DFT results

LAK gives MgCd<sub>5</sub> (space group P-62m) (remark: doubtful: it includes the strain energy of another functional's geometry) an alloy formation energy referenced to the P63/mmc phases of cadmium and magnesium of -10.17 meV per atom.